crystal & space group & case & theory & result & experimental value \\
\hline
orthorhombic La$_{3}$Zn$_{3}$Al$_{8}$ & Immm, orthorhombic & - & DFT-r2SCAN & ρλ product along the least favorable axis 25.0 ×10⁻¹⁶ Ω m² & - \\
orthorhombic LaPO$_{4}$ & Pnma, orthorhombic & - & DFT-r2SCAN & ΔH$_{f}$ -3.24 eV/atom & LaPO4 (monoclinic, P21/c): formation enthalpy -1912.5 kJ/mol (298 K) \\
monoclinic GdTiO$_{3}$Cl & C2/m, monoclinic & Mössbauer hyperfine parameters of 155Gd & DFT-r2SCAN & isomer shift δ at the Gd site referred to a source embedded in SmPd$_{3}$ 0.54 mm/s; Gd quadrupole coupling constant -8.85 mm/s; Gd-site V$_{zz}$ -20.1 ×10²¹ V/m²; Gd-site field-gradient asymmetry parameter 0.51 & - \\
LaNiAsN & P4/nmm & - & DFT-r2SCAN & N-site V$_{zz}$ 3.99 ×10²¹ V/m²; N-site field-gradient asymmetry parameter 0.00; magnitude of e²qQ/h at the N site 1.97 MHz; highest nuclear quadrupole resonance frequency of nitrogen 1.48 MHz & - \\
Ti6VGa & Amm2 & - & DFT-r2SCAN & Ti 3d PDOS at E$_{F}$ (states/eV/Ti atom) 0.81; V 3d PDOS at E$_{F}$ (states/eV/V atom) 0.38; Ga 4s PDOS at E$_{F}$ (states/eV/Ga atom) 0.018; Ga 4p PDOS at E$_{F}$ (states/eV/Ga atom) 0.24 & - \\
monoclinic Ta$_{6}$Nb$_{3}$Te$_{2}$S$_{3}$ & P2$_{1}$/m, monoclinic & - & DFT-r2SCAN & ρλ product along the least favorable axis 52.7 ×10⁻¹⁶ Ω m² & - \\
rhombohedral V$_{2}$Ni$_{3}$Si & R$\bar{3}$m, rhombohedral & - & DFT-r2SCAN & V-site V$_{zz}$ -0.78 ×10²¹ V/m²; V-site field-gradient asymmetry parameter 0.00; magnitude of e²qQ/h at the V site 0.981 MHz; highest nuclear quadrupole resonance frequency of vanadium 0.210 MHz; Ni-site V$_{zz}$ 1.52 ×10²¹ V/m²; Ni-site field-gradient asymmetry parameter 0.78 & - \\
BiMgAtO6 & P312 & - & r²SCAN shifted to the HSE06 gap + spin-orbit coupling & static index of refraction (electronic only) 2.58; electronic contribution to the dielectric constant 6.63; RI at 589 nm 2.48; static electronic birefringence 0.034; birefringence at a wavelength of 589 nm 0.167; direct absorption onset at α = 1 μm⁻¹ 1.08 eV & - \\
La3Pt8Sn & R3m & 119Sn Mössbauer spectrum & DFT-r2SCAN & Sn Mössbauer shift δ (w.r.t. CaSnO$_{3}$ or SnO$_{2}$) 2.39 mm/s; QS(Sn) 0.17 mm/s; Sn-site V$_{zz}$ -2.02 ×10²¹ V/m²; Sn-site field-gradient asymmetry parameter 0.00 & - \\
monoclinic K$_{2}$Po$_{5}$ & C2/m, monoclinic & - & r²SCAN+rVV10 & ε$_{2}$ at 0.5 eV excluding the intraband (Drude) term 28; ε$_{2}$ at 0.75 eV excluding the intraband (Drude) term 23; ε$_{2}$ at 1 eV excluding the intraband (Drude) term 16; ε$_{2}$ at 1.25 eV excluding the intraband (Drude) term 11; ε$_{2}$ at 1.5 eV excluding the intraband (Drude) term 9.9; ε$_{2}$ at 2 eV excluding the intraband (Drude) term 16 & - \\
orthorhombic La4AgSiN & Cmcm & - & DFT-r2SCAN & elastic tensor component C$_{44}$ 17.4 GPa; elastic tensor component C$_{55}$ 44.1 GPa; elastic tensor component C$_{66}$ 14.3 GPa & - \\
hexagonal Co$_{2}$Ge & P6$_{3}$/mmc, hexagonal & - & DFT-HSE06 & calculated bandgap 0.00 eV & band gap 0 eV (hexagonal, metallic, no gap) \\
Sr3TcH7 & P63/mmc & - & DFT-r2SCAN & ΔH$_{f}$ -0.56 eV/atom & - \\
monoclinic SnSbSe$_{4}$ & P2/m, monoclinic & - & r²SCAN+rVV10 & real relative permittivity (n² − k²) at 633 nm 11; imaginary part of the dielectric function at 633 nm 4.3 & - \\
BaInGe & P3m1 & - & DFT-r2SCAN & Ba-site V$_{zz}$ 2.55 ×10²¹ V/m²; Ba-site field-gradient asymmetry parameter 0.00; magnitude of e²qQ/h at the Ba site 14.5 MHz; highest nuclear quadrupole resonance frequency of barium 7.27 MHz; In-site V$_{zz}$ -0.18 ×10²¹ V/m²; In-site field-gradient asymmetry parameter 0.00 & - \\
monoclinic PbThF$_{6}$ & P2/c, monoclinic & - & r²SCAN+rVV10 & electron occupation of the 5f subshell per thorium atom 0.5; Th 5f-band center vs. VBM (occupied states) -2.53 eV; electron occupation of the 2p subshell per fluorine atom 5.5; F 2p-band center vs. VBM (occupied states) -2.42 eV & - \\
CsLaMo2O8 & P-3m1 & - & DFT-r2SCAN & ΔE(VB1–VB2) 0.00 eV & - \\
monoclinic K$_{2}$CdPt$_{2}$O$_{6}$ & C2/m, monoclinic & - & r²SCAN shifted to the HSE06 gap & refractive index at 589 nm normal to the ab plane 2.02; refractive index at 589 nm for light polarized along a 2.35; refractive index at 589 nm for light polarized along b 2.36 & - \\
rhombohedral AgAlS$_{2}$ & R$\bar{3}$m, rhombohedral & - & DFT-r2SCAN & ΔH$_{f}$ -0.85 eV/atom & - \\
monoclinic Fe$_{2}$Pd$_{8}$Ge & C2/m, monoclinic & - & DFT-r2SCAN & iron site moment 3.49 μ_B & - \\
Pd6BP & P-31c & - & DFT-r2SCAN & mean atoms-in-molecules (AIM) basin volume for Pd 16.2 Å³; mean atoms-in-molecules (AIM) basin volume for B 6.1 Å³; mean atoms-in-molecules (AIM) basin volume for P 11.8 Å³ & - \\
monoclinic C$_{12}$H$_{8}$F$_{2}$N$_{2}$ & P2$_{1}$/c, monoclinic & - & r²SCAN+rVV10 & K/G 2.77; longitudinal acoustic velocity 3.55 km s⁻¹; transverse wave speed c$_{T}$ 1.76 km s⁻¹; mean acoustic wave velocity 1.97 km s⁻¹; characteristic Debye temperature Θ 276 K; κ$_{L}$,min 0.87 W/(m·K) & - \\
Pd8Al2B & C2/m & - & DFT-r2SCAN & Al-site V$_{zz}$ 0.89 ×10²¹ V/m²; Al-site field-gradient asymmetry parameter 0.62; magnitude of e²qQ/h at the Al site 3.15 MHz; highest nuclear quadrupole resonance frequency of aluminum 0.887 MHz; B-site V$_{zz}$ 1.19 ×10²¹ V/m²; B-site field-gradient asymmetry parameter 0.48 & - \\
cubic Fr$_{2}$RbPuCl$_{6}$ & Fm$\bar{3}$m, cubic & - & r²SCAN+rVV10 & magnetic moment per atom 0.50 Bohr magnetons per atom & - \\